Relaxed structures from a DFT study of interstitial O near the interface of SiO2 on Si3N4

They can include metastable forms and reference structures, such as a clean host or a free molecule. Learned potentials proposed many of the starting structures, and made any amorphous part.

A periodic cell (H11N81O76Si97, charge -2), relaxed in r2SCAN:
265
Lattice="11.3 0 0 0 11.3 0 0.0291 0.0511 25.4063" pbc="T T T"
O 8.43 8.829 0.015
O 6.307 10.126 0.151
N 1.804 6.452 0.345
Si 6.879 8.605 0.251
Si 3.219 9.714 0.312
O 10.527 10.567 0.301
O 9.007 5.875 0.368
N 10.734 7.841 0.44
Si 9.627 2.236 0.655
O 5.003 5.914 0.799
N 4.191 8.351 0.824
O 11.082 2.922 0.905
N 1.68 9.25 0.879
Si 1.162 2.004 1.01
Si 6.134 4.788 1.071
N 3.778 11.133 1.098
N 8.307 3.079 1.286
Si 3.483 3.819 1.313
Si 5.51 10.894 1.29
Si 10.013 6.594 1.407
N 6.269 1.023 1.62
O 2.555 2.529 1.654
N 5.093 3.499 1.72
N 9.263 0.844 1.799
N 6.627 7.951 1.842
Si 10.629 11.111 1.859
N 11.207 5.483 2.004
Si 1.529 6.111 1.959
Si 7.782 1.578 2.068
N 0.683 0.873 2.187
N 2.723 4.945 2.338
N 7.114 5.264 2.43
Si 5.03 8.399 2.379
Si 1.303 9.171 2.57
Si 5.521 2.144 2.723
Si 8.041 3.876 2.796
N 10.982 9.76 2.844
N 5.205 10.039 2.812
N 9.152 7.087 2.903
H 10.266 9.047 2.938
Si 3.755 11.003 2.89
Si 7.394 6.907 2.955
N 1.47 7.522 3.075
N 7.081 2.53 3.409
Si 10.979 4.596 3.457
H 3.618 6.868 3.468
N 2.379 10.163 3.512
N 4.306 1.254 3.634
N 0.878 3.405 3.737
N 9.49 3.826 3.739
N 4.396 7.468 3.692
Si 0.707 1.672 3.809
Si 2.384 4.222 3.848
H 9.726 1.846 4.084
N 10.462 1.252 4.433
Si 9.653 6.699 4.542
N 11.155 5.972 4.647
N 6.818 7.354 4.586
N 2.409 5.646 4.734
Si 1.336 6.898 4.724
N 1.952 1.12 4.893
N 3.428 3.503 4.997
Si 3.517 1.841 5.11
N 8.436 5.531 5.123
Si 1.881 10.694 5.098
H 7.404 2.432 5.214
Si 5.233 7.185 5.164
Si 9.022 3.993 5.46
N 0.315 10.39 5.669
Si 10.27 0.292 5.781
Si 7.778 6.823 5.93
N 9.257 7.761 5.851
N 8.056 2.683 5.967
Si 3.294 4.966 5.971
N 4.857 5.641 6.024
N 1.835 7.681 6.207
N 3.057 10.121 6.238
N 8.903 10.666 6.28
H 10.853 4.952 6.382
H 5.53 10.654 6.421
N 5.052 8.253 6.553
N 4.159 1.512 6.688
N 10.167 4.259 6.657
Si 3.34 8.499 6.797
Si 9.28 9.067 6.9
Si 4.262 11.11 6.98
N 10.725 0.836 7.31
N 2.256 5.145 7.374
Si 5.782 5.245 7.441
N 6.994 6.53 7.403
Si 0.346 10.622 7.38
Si 7.454 2.459 7.561
N 6.049 3.517 7.649
Si 1.802 6.773 7.744
N 7.684 9.139 7.751
Si 7.972 10.878 7.773
N 6.78 0.845 7.919
Si 6.314 8.113 7.867
N 10.745 9.269 7.948
Si 4.655 2.529 8.102
N 1.612 0.189 8.158
N 0.569 3.13 8.279
Si 10.235 3.763 8.257
N 3.146 7.667 8.317
Si 0.505 1.468 8.437
N 8.906 2.687 8.523
Si 1.936 4.041 8.645
N 4.193 10.823 8.702
N 4.887 5.521 8.847
N 3.247 3.068 8.888
N 0.557 6.932 8.938
Si 5.643 0.348 9.248
N 8.857 11.155 9.216
Si 0.217 8.589 9.31
Si 4.271 6.992 9.447
N 5.593 8.123 9.462
Si 2.57 10.948 9.459
Si 9.37 1.453 9.64
N 10.196 4.837 9.586
H 5.232 4.956 9.616
N 5.079 1.839 9.714
N 1.667 9.527 9.874
N 11.059 1.26 9.998
H 9.337 4.84 10.118
N 1.676 4.803 10.171
Si 0.219 5.721 10.215
N 6.449 10.618 10.29
Si 3.547 2.281 10.442
N 2.388 0.978 10.676
Si 8.023 11.152 10.714
N 10.865 8.675 10.884
Si 5.828 9.119 10.855
N 8.404 1.557 11.028
N 3.806 6.474 11.014
H 8.768 7.034 10.988
Si 0.603 0.853 11.422
Si 2.897 4.995 11.372
Si 1.135 9.198 11.479
N 3.65 3.456 11.722
N 11.121 6.241 11.831
Si 9.919 7.529 11.759
O 7.005 8.714 11.923
N 4.41 9.168 11.874
Si 3.729 7.618 12.311
N 0.908 10.663 12.29
N 8.665 10.723 12.259
N 1.991 7.991 12.386
Si 9.037 1.134 12.553
N 10.738 1.582 12.648
O 2.169 5.391 12.777
O 5.581 4.74 12.898
Si 1.103 6.602 12.943
Si 7.397 9.887 13.038
N 6.053 11.031 13.034
Si 4.542 3.534 13.286
N 9.532 8.151 13.289
Si 4.565 10.215 13.312
H 10.152 8.915 13.542
O 3.225 11.126 13.499
O 5.395 2.213 13.618
O 8.007 1.568 13.746
N 4.593 7.016 13.691
Si 1.673 10.74 13.822
O 7.442 6.693 13.892
Si 6.459 1.086 14.023
Si 5.964 5.939 13.97
Si 0.087 1.898 14.195
O 1.169 3.087 14.185
O 0.766 6.885 14.508
Si 8.377 7.88 14.549
O 0.888 0.558 14.643
O 3.57 3.738 14.6
O 1.487 9.405 14.672
N 7.507 9.375 14.67
N 4.762 9.477 14.851
Si 4.496 7.819 15.232
O 10.265 2.216 15.287
O 6.088 5.052 15.29
Si 2.218 3.337 15.428
O 6.314 0.418 15.506
Si 1.501 7.999 15.468
Si 6.181 10.063 15.652
O 3.003 7.561 15.801
O 9.277 7.782 15.885
O 5.682 7.276 16.133
O 2.339 1.922 16.26
O 1.517 4.466 16.406
Si 6.333 5.66 16.831
Si 10.239 2.059 16.906
O 10.42 5.757 16.854
O 0.804 8.246 16.896
O 8.714 1.81 17.25
Si 9.266 6.849 17.229
O 5.936 9.768 17.228
O 0.049 0.947 17.32
O 7.728 6.483 17.333
Si 1.666 0.915 17.402
O 7.013 4.178 17.38
Si 0.234 4.738 17.414
O 1.968 10.585 17.453
O 10.769 3.36 17.666
O 5.114 5.417 17.871
Si 1.215 9.279 18.095
O 4.551 2.973 18.224
O 7.252 0.188 18.464
Si 5.885 3.971 18.55
O 9.763 7.54 18.644
Si 5.902 10.669 18.581
O 4.603 0.31 18.721
O 2.331 1.516 18.744
Si 7.919 1.637 18.651
O 11.108 9.756 18.755
O 0.656 5.244 18.885
Si 3.926 1.755 19.036
O 6.847 2.638 19.232
O 2.088 8.44 19.203
Si 10.021 8.85 19.555
O 9.147 1.356 19.706
O 8.59 9.506 19.871
O 6.016 9.792 19.965
O 5.873 4.716 20.078
O 3.879 6.65 20.199
Si 0.779 5.026 20.478
Si 2.542 7.505 20.467
O 3.983 2.162 20.609
O 1.844 3.83 20.699
Si 4.927 5.64 20.947
Si 7.36 9.838 20.872
O 1.366 6.471 20.974
O 10.695 8.75 21.057
Si 8.975 0.972 21.248
O 10.684 4.583 21.27
Si 3.194 3.291 21.426
O 7.651 11.329 21.504
O 10.221 0.053 21.73
O 2.894 8.512 21.715
O 4.04 4.598 21.862
O 8.981 2.417 22.005
O 5.804 6.551 21.973
O 7.27 8.749 22.083
Si 10.848 9.942 22.161
Si 10.062 3.561 22.406
O 1.111 10.29 22.456
O 2.72 2.517 22.764
Si 6.813 7.401 22.863
O 11.306 2.688 22.958
Si 2.2 9.215 22.967
O 8.105 6.496 23.291
O 10.127 9.375 23.502
Si 1.441 2.943 23.61
O 9.353 4.322 23.676
O 1.458 4.624 23.734
O 1.305 8.126 23.794
O 3.688 6.548 24.007
O 3.238 9.821 24.078
Si 8.345 5.35 24.415
N 6.129 7.765 24.411
Si 2.552 5.499 24.557
H 9.517 1.805 24.691
O 1.53 1.891 24.859
O 6.932 4.75 25.015
Si 4.715 7.156 25.132
Si 9.97 9.237 25.087
O 3.37 4.237 25.176
Si 1.086 7.969 25.377

A periodic cell (H11N81O76Si97, net moment 2 μB), relaxed in r2SCAN:
265
Lattice="11.3 0 0 0 11.3 0 0.0291 0.0511 25.4063" pbc="T T T"
O 6.305 10.13 0.145
Si 6.875 8.61 0.243
N 1.811 6.464 0.335
Si 3.21 9.729 0.301
O 10.504 10.573 0.295
N 10.727 7.849 0.429
O 8.958 5.898 0.456
Si 9.626 2.272 0.648
O 4.975 5.941 0.821
N 4.191 8.368 0.815
N 1.672 9.259 0.868
Si 1.109 2.044 1.003
O 11.045 2.99 1.002
Si 6.099 4.808 1.091
N 3.77 11.142 1.089
N 8.278 3.08 1.26
Si 3.466 3.818 1.289
Si 5.501 10.902 1.275
Si 10.021 6.615 1.42
N 6.248 1.034 1.604
O 2.533 2.529 1.605
N 5.071 3.51 1.727
N 9.258 0.862 1.825
N 6.637 7.964 1.849
Si 10.62 11.12 1.844
Si 1.546 6.13 1.949
Si 7.764 1.579 2.042
N 11.221 5.52 2.008
N 0.663 0.893 2.184
N 2.722 4.947 2.328
Si 5.031 8.41 2.371
N 7.091 5.268 2.458
Si 1.301 9.187 2.56
Si 5.51 2.154 2.714
Si 8.026 3.871 2.762
N 10.979 9.776 2.843
N 5.2 10.05 2.805
Si 7.406 6.909 2.944
N 9.158 7.086 2.942
H 10.264 9.061 2.931
Si 3.75 11.015 2.877
N 1.491 7.541 3.071
N 7.077 2.53 3.399
Si 10.988 4.614 3.435
H 3.672 6.843 3.47
N 2.376 10.18 3.505
N 4.295 1.264 3.628
N 0.882 3.426 3.745
N 9.477 3.872 3.709
N 4.43 7.471 3.699
Si 0.703 1.693 3.8
Si 2.393 4.239 3.841
H 9.685 1.553 3.871
N 10.463 1.3 4.458
Si 9.692 6.727 4.566
N 6.862 7.278 4.614
N 2.439 5.666 4.728
N 11.184 5.987 4.658
Si 1.366 6.918 4.712
N 1.942 1.137 4.9
N 3.433 3.514 4.997
Si 3.514 1.851 5.101
Si 1.889 10.708 5.087
H 7.403 2.404 5.194
Si 5.254 7.169 5.171
N 8.525 5.523 5.259
Si 9.048 3.917 5.411
N 0.329 10.388 5.678
Si 10.29 0.299 5.774
N 9.279 7.778 5.88
N 8.05 2.66 5.954
Si 3.309 4.972 5.963
N 4.871 5.646 6.044
Si 7.814 6.835 5.988
N 1.862 7.697 6.206
N 3.076 10.139 6.232
H 10.926 4.881 6.29
N 8.922 10.678 6.282
H 5.554 10.664 6.426
N 10.222 4.214 6.604
N 5.081 8.26 6.552
N 4.171 1.525 6.683
Si 3.362 8.519 6.786
Si 9.306 9.091 6.921
Si 4.281 11.125 6.971
N 10.749 0.856 7.301
N 2.271 5.165 7.37
N 7.006 6.546 7.443
Si 0.371 10.638 7.378
Si 5.791 5.258 7.461
Si 7.457 2.472 7.552
N 6.061 3.532 7.657
Si 1.829 6.796 7.736
N 7.703 9.159 7.765
Si 7.984 10.898 7.762
N 6.794 0.861 7.925
Si 6.332 8.136 7.879
N 10.766 9.296 7.968
Si 4.664 2.538 8.089
N 1.635 0.208 8.16
Si 10.24 3.794 8.247
N 0.571 3.165 8.268
N 3.176 7.684 8.317
Si 0.528 1.489 8.416
N 8.919 2.719 8.506
Si 1.956 4.068 8.636
N 4.217 10.836 8.7
N 3.252 3.076 8.882
N 4.894 5.532 8.871
N 0.591 6.958 8.943
Si 5.66 0.365 9.247
N 8.882 11.181 9.2
Si 0.248 8.612 9.315
Si 4.292 7.013 9.456
N 5.612 8.146 9.48
Si 2.599 10.964 9.451
Si 9.4 1.48 9.613
N 10.205 4.886 9.559
H 5.257 4.974 9.637
N 5.092 1.856 9.712
N 1.702 9.543 9.882
N 11.091 1.293 9.985
H 9.34 4.9 10.08
N 1.693 4.821 10.169
Si 0.241 5.749 10.204
N 6.471 10.646 10.303
Si 3.564 2.295 10.429
N 2.414 0.991 10.683
Si 8.052 11.184 10.695
N 10.901 8.691 10.899
Si 5.862 9.142 10.863
N 8.435 1.589 11.004
N 3.844 6.496 11.041
H 8.79 7.061 11.036
Si 0.645 0.87 11.403
Si 2.914 5.019 11.364
Si 1.173 9.215 11.484
N 3.667 3.478 11.714
N 11.155 6.253 11.835
Si 9.964 7.549 11.774
O 7.042 8.743 11.938
N 4.458 9.182 11.92
N 8.704 10.759 12.245
Si 3.758 7.641 12.331
N 0.945 10.681 12.292
N 2.026 8.008 12.409
Si 9.079 1.173 12.519
N 10.778 1.603 12.627
O 2.212 5.406 12.787
O 5.61 4.743 12.921
Si 1.137 6.61 12.947
Si 7.437 9.937 13.021
N 6.088 11.065 13.042
Si 4.535 3.54 13.262
N 9.611 8.166 13.326
Si 4.607 10.25 13.334
H 10.193 8.972 13.539
O 3.256 11.13 13.541
O 5.416 2.243 13.59
O 8.044 1.635 13.703
N 4.659 7.053 13.751
Si 1.694 10.745 13.826
Si 6.014 5.961 13.915
O 7.461 6.752 13.889
Si 6.507 1.144 13.978
Si 0.109 1.892 14.178
O 1.208 3.067 14.198
O 0.819 6.875 14.522
Si 8.417 7.936 14.535
O 0.9 0.555 14.649
O 3.61 3.745 14.616
O 1.511 9.411 14.686
N 7.572 9.439 14.664
N 4.85 9.543 14.909
O 10.271 2.197 15.264
O 6.194 5.151 15.317
Si 4.522 7.912 15.252
Si 2.261 3.287 15.433
O 6.388 0.527 15.487
Si 1.527 8.005 15.473
Si 6.288 10.185 15.655
O 3.051 7.607 15.822
O 9.133 7.747 15.963
O 2.439 1.866 16.249
O 5.64 7.388 16.328
O 1.556 4.375 16.452
Si 6.332 5.95 16.719
O 10.491 5.734 16.789
Si 10.284 1.989 16.872
O 0.834 8.213 16.904
Si 9.317 6.752 17.229
O 0.115 0.924 17.281
O 8.809 1.536 17.268
O 7.829 6.082 17.322
O 6.167 9.945 17.256
Si 1.721 0.874 17.381
Si 0.25 4.68 17.423
O 2.003 10.551 17.458
O 10.683 3.341 17.629
O 5.467 5.112 17.75
Si 1.263 9.237 18.111
O 4.682 2.758 18.362
Si 7.99 1.783 18.635
O 7.265 3.228 18.564
O 9.708 7.469 18.636
Si 5.858 10.739 18.648
O 6.875 0.657 18.749
O 2.284 1.534 18.747
Si 5.795 3.88 18.737
O 4.405 0.133 18.794
O 11.139 9.667 18.761
O 0.641 5.224 18.872
Si 3.847 1.617 19.156
O 2.199 8.422 19.179
Si 10.011 8.793 19.544
O 8.582 9.509 19.762
O 9.005 1.548 19.858
O 6.048 9.753 19.924
O 5.704 4.556 20.186
O 3.943 6.591 20.239
Si 0.809 5.044 20.484
Si 2.613 7.504 20.477
O 1.93 3.868 20.594
O 3.945 2.096 20.694
Si 7.386 9.75 20.848
O 1.428 6.494 20.929
Si 4.867 5.566 21.119
O 10.63 8.663 21.051
O 8.551 4.248 21.346
O 10.797 4.682 21.337
Si 8.919 0.92 21.358
Si 3.12 3.244 21.487
O 7.635 11.21 21.523
O 10.213 11.266 21.579
O 2.964 8.504 21.72
O 3.984 4.525 22.007
O 5.848 6.421 22.05
O 7.297 8.612 21.996
Si 10.84 9.893 22.118
O 8.877 2.179 22.339
Si 9.803 3.64 22.34
O 1.113 10.233 22.357
O 2.531 2.468 22.75
O 11.155 2.765 22.838
Si 6.853 7.336 22.901
Si 2.21 9.208 22.95
O 8.153 6.49 23.367
O 10.133 9.392 23.486
Si 1.241 2.97 23.563
O 1.413 4.64 23.733
O 9.373 4.275 23.847
O 1.305 8.132 23.778
O 3.676 6.55 23.994
O 3.223 9.841 24.065
N 6.12 7.767 24.404
Si 8.351 5.328 24.489
Si 2.532 5.492 24.54
H 9.597 1.78 24.707
O 1.344 1.933 24.833
O 6.899 4.778 25.048
Si 4.698 7.162 25.126
Si 9.962 9.242 25.071
O 3.371 4.246 25.155
Si 1.083 7.975 25.364
O 8.45 8.882 25.392

A periodic cell (H11N81O76Si97, charge -2), relaxed in r2SCAN:
265
Lattice="11.3 0 0 0 11.3 0 0.0291 0.0511 25.4063" pbc="T T T"
O 6.225 10.103 0.134
Si 6.887 8.613 0.246
Si 9.752 3.065 0.343
N 1.745 6.492 0.321
Si 3.224 9.726 0.309
N 10.683 7.941 0.42
O 10.398 10.699 0.391
O 8.656 6.315 0.473
O 5.008 5.909 0.757
N 4.159 8.347 0.836
N 1.664 9.293 0.843
Si 1.064 2.041 1.066
O 11.202 3.169 1.102
Si 6.148 4.795 1.055
N 3.776 11.151 1.073
Si 3.441 3.794 1.296
Si 5.526 10.945 1.277
N 8.453 2.931 1.411
Si 9.896 6.719 1.41
N 6.283 1.078 1.552
O 2.54 2.472 1.608
N 5.063 3.521 1.692
N 6.623 7.962 1.842
Si 1.475 6.138 1.935
N 11.124 5.612 2.005
Si 10.447 11.115 1.999
Si 7.86 1.449 2.133
N 0.505 0.947 2.246
N 2.654 4.938 2.297
Si 5.041 8.442 2.374
N 8.943 0.295 2.479
N 7.102 5.233 2.455
Si 1.307 9.199 2.547
Si 5.546 2.167 2.673
Si 8.027 3.824 2.816
N 5.204 10.081 2.798
Si 7.39 6.893 2.946
N 11.023 9.741 2.87
Si 3.757 11.042 2.86
N 9.122 7.147 2.975
N 1.515 7.546 3.059
H 10.305 9.053 3.065
N 7.054 2.521 3.427
Si 10.949 4.643 3.418
H 3.541 7.037 3.481
N 2.381 10.207 3.487
N 4.296 1.285 3.603
N 9.482 3.887 3.744
N 4.404 7.512 3.695
H 9.689 1.192 3.807
Si 0.63 1.745 3.844
N 0.86 3.471 3.772
Si 2.366 4.263 3.835
N 10.414 1.376 4.538
Si 9.648 6.712 4.573
N 6.814 7.331 4.601
N 2.431 5.689 4.725
N 11.166 6.016 4.658
Si 1.339 6.928 4.7
N 1.926 1.163 4.899
N 3.421 3.53 4.982
Si 3.508 1.866 5.064
Si 1.873 10.734 5.062
H 7.417 2.442 5.178
N 8.465 5.529 5.206
Si 5.231 7.198 5.153
Si 9.054 3.969 5.439
N 0.327 10.387 5.686
Si 10.282 0.31 5.789
Si 3.3 4.98 5.946
Si 7.773 6.818 5.948
N 9.247 7.768 5.896
N 8.043 2.699 5.966
N 4.853 5.662 6.044
N 1.847 7.7 6.211
N 3.061 10.147 6.219
H 10.935 4.873 6.316
N 8.922 10.675 6.297
H 5.553 10.679 6.4
N 10.239 4.199 6.621
N 5.053 8.273 6.562
N 4.163 1.534 6.671
Si 3.341 8.527 6.783
Si 9.28 9.076 6.913
Si 4.275 11.13 6.939
N 10.741 0.835 7.332
N 2.265 5.157 7.371
Si 5.78 5.264 7.443
N 6.985 6.55 7.434
Si 0.364 10.621 7.376
Si 7.463 2.483 7.54
N 6.055 3.537 7.671
Si 1.82 6.785 7.725
Si 7.976 10.893 7.748
N 7.678 9.165 7.776
N 6.792 0.861 7.926
Si 6.311 8.134 7.852
N 10.756 9.283 7.978
Si 4.669 2.534 8.071
N 1.636 0.184 8.164
Si 10.263 3.766 8.225
N 0.596 3.13 8.314
N 3.153 7.683 8.324
Si 0.537 1.468 8.422
N 8.921 2.706 8.52
Si 1.961 4.05 8.629
N 4.221 10.827 8.682
N 3.268 3.075 8.887
N 4.882 5.527 8.863
N 0.588 6.941 8.955
Si 5.661 0.356 9.227
N 8.868 11.164 9.201
Si 0.244 8.594 9.307
Si 4.279 7.006 9.436
Si 2.611 10.943 9.434
N 5.597 8.138 9.473
Si 9.402 1.458 9.6
N 10.227 4.837 9.576
H 5.256 4.971 9.623
N 5.097 1.841 9.711
N 1.708 9.527 9.887
N 11.088 1.243 9.989
H 9.343 4.882 10.061
N 1.708 4.812 10.175
Si 0.246 5.721 10.198
N 6.454 10.641 10.316
Si 3.573 2.279 10.411
N 2.426 0.969 10.684
Si 8.043 11.17 10.682
Si 5.854 9.127 10.841
N 10.911 8.672 10.907
N 8.438 1.567 11.01
N 3.856 6.48 11.04
H 8.797 7.041 11.053
Si 0.663 0.834 11.376
Si 2.926 5.004 11.353
Si 1.184 9.191 11.477
N 3.69 3.465 11.709
N 11.163 6.229 11.845
Si 9.981 7.527 11.775
O 7.024 8.713 11.935
N 4.454 9.164 11.921
N 8.699 10.723 12.236
Si 3.766 7.618 12.321
N 0.96 10.652 12.296
N 2.037 7.989 12.421
Si 9.091 1.132 12.507
N 10.786 1.559 12.608
O 2.232 5.388 12.791
O 5.659 4.72 12.911
Si 1.149 6.587 12.939
Si 7.43 9.908 13.003
N 6.085 11.037 13.051
Si 4.573 3.52 13.229
N 9.627 8.149 13.335
Si 4.599 10.226 13.322
H 10.185 8.977 13.518
O 5.458 2.228 13.576
O 3.26 11.121 13.561
O 8.074 1.576 13.725
N 4.676 7.018 13.748
Si 1.697 10.72 13.824
Si 6.037 5.937 13.911
O 7.485 6.729 13.911
Si 6.524 1.111 13.975
Si 0.156 1.867 14.119
O 1.328 2.97 14.072
O 0.829 6.851 14.522
Si 8.431 7.929 14.538
O 3.669 3.723 14.608
O 0.873 0.51 14.656
O 1.536 9.391 14.7
N 7.567 9.417 14.657
N 4.838 9.503 14.894
O 10.374 2.323 15.206
Si 4.528 7.871 15.244
O 6.215 5.12 15.315
Si 2.299 3.235 15.358
O 6.372 0.497 15.488
Si 1.54 7.978 15.468
Si 6.268 10.152 15.632
O 3.059 7.565 15.824
O 9.136 7.761 15.982
O 2.446 1.831 16.216
O 1.528 4.318 16.333
O 5.637 7.342 16.333
O 10.494 5.72 16.737
Si 6.35 5.915 16.717
Si 10.283 2.029 16.791
O 0.846 8.186 16.901
O 8.746 1.64 17.011
O 0.084 0.936 17.231
Si 9.336 6.739 17.223
O 6.102 9.887 17.228
Si 0.262 4.656 17.336
O 7.851 6.062 17.317
Si 1.695 0.864 17.352
O 1.971 10.541 17.469
O 10.671 3.344 17.621
O 5.519 5.059 17.762
Si 1.266 9.203 18.118
Si 7.991 1.718 18.436
O 4.707 2.742 18.42
O 6.82 0.66 18.54
O 7.314 3.183 18.625
O 9.756 7.406 18.648
Si 5.819 10.728 18.596
O 2.263 1.548 18.708
O 4.37 0.123 18.793
Si 5.838 3.851 18.783
O 0.747 5.204 18.754
O 11.142 9.62 18.772
Si 3.817 1.608 19.166
O 2.205 8.38 19.178
O 9.129 1.23 19.46
Si 10.023 8.743 19.567
O 8.571 9.423 19.72
O 6.057 9.799 19.894
O 5.768 4.557 20.217
O 3.922 6.522 20.267
Si 0.776 4.999 20.369
Si 2.589 7.444 20.486
O 1.891 3.847 20.589
O 3.872 2.06 20.711
Si 7.398 9.753 20.815
O 1.352 6.448 20.87
Si 9.054 0.876 21.047
O 10.643 4.554 21
O 10.616 8.662 21.084
Si 4.899 5.547 21.165
O 7.739 11.251 21.374
Si 3.071 3.229 21.509
O 10.33 11.288 21.462
O 9.007 2.338 21.665
O 2.946 8.426 21.726
O 3.994 4.476 21.996
O 7.244 8.668 21.981
O 5.896 6.418 22.058
Si 10.896 9.923 22.119
Si 9.834 3.652 22.172
O 1.182 10.226 22.288
O 2.425 2.468 22.747
O 8.691 4.452 22.921
Si 6.879 7.377 22.942
O 11.068 2.925 22.951
Si 2.226 9.182 22.958
O 8.234 6.696 23.438
O 10.199 9.574 23.516
Si 1.207 3.034 23.638
O 1.423 4.699 23.673
O 1.267 8.151 23.764
O 3.658 6.56 24
O 3.244 9.814 24.053
Si 8.455 5.344 24.427
N 6.088 7.797 24.396
Si 2.504 5.528 24.565
H 9.744 1.918 24.898
O 1.269 1.959 24.861
O 9.794 4.512 24.974
O 7.006 4.709 25.044
Si 4.696 7.17 25.137
Si 9.937 9.374 25.109
O 3.289 4.241 25.162
O 8.401 9.046 25.269
Si 1.032 8.019 25.364
